Calculated properties

Task: estimate the PBEsol result for Fe3Co2 [C2/m] (+2.4% biaxial strain parallel to (001)).
Answer: lowest ω_opt(Γ) (< 0 if imaginary) 147.1 1/cm

Q: What does rVV10 give for TaTi3Se6Te2 [P2/m] (in the Hf3TaSe6Te2 lattice)?
A: The lowest ω_opt(Γ) (< 0 if imaginary) is -82.05 1/cm.

Task: estimate the r²SCAN+D3(BJ) result for HgF2 [Fm-3m].
Answer: lowest ω_opt(Γ) (< 0 if imaginary) 204.9 1/cm

Q: What does SevenNet-0 (machine-learned potential) give for SrPt6B2 [P6/mmm]?
A: The lowest ω_opt(Γ) (< 0 if imaginary) is 66.58 1/cm.